r2SCAN+rVV10//rev-vdW-DF2 predicts that the loss of one H atom from adsorbed CHCHC(O)CHC to the Ru(0001) surface, leaving CCHC(O)CHC* and H* (remark: not checked against measurements) has a reaction energy (each species adsorbed separately) of -0.31 eV.